First-principles data

DFT-LDA run on Ga2InTe3 (space group C2/m, no. 12) finished: bulk modulus B0 = 26 GPa
a fit to the RPA's screening (on r2SCAN's bands) run on pyrite-type zinc diselenide finished: inverse range of the dielectric screening = 1.27 Å⁻¹
r2SCAN+rVV10 run on Al3InSb4 (space group P-43m, no. 215) finished: average volume per atom = 30.4 Å3/atom
DFT (r2SCAN) run on Zr2Co6C (space group Fm-3m), (111) surface finished: workfunction = 4.42 eV
derived from AMSET without the carriers' screening of phonons (r2SCAN's bands fitted to HSE06's, with spin-orbit coupling), and from the phonons' Boltzmann equation (r2SCAN) run on Zn4SeS3 (space group R3m, no. 160) finished: peak n-type ZT at 900 K with the lattice thermal conductivity scaled from 300 K = 0.077
hybrid DFT (HSE06) run on defect chalcopyrite Al2HgTe4 finished: computed lowest direct bandgap = 1.96 eV
Boltzmann equation in r2SCAN run on Al2MgGeN4 (space group Pmn21, no. 31) finished: off-diagonal share of the lattice thermal conductivity at room temperature from r2SCAN Boltzmann transport = 0.26 %, max-to-min anisotropy ratio of the phonon thermal conductivity at room temperature from r²SCAN BTE calculations = 1.07, minimum over directions of the lattice thermal conductivity κl at room temperature from r2SCAN Boltzmann transport = 84.68 W/m·K, r2SCAN Boltzmann-equation mean phonon linewidth relative to frequency at room temperature = 0.30 %, Tr(κL)/3 (r2SCAN, T = 300 K) = 88.53 W/m·K
DFT (r2SCAN) run on YMoN3 (space group C2/c) finished: shear modulus G = 43 GPa, modulus of elasticity = 105 GPa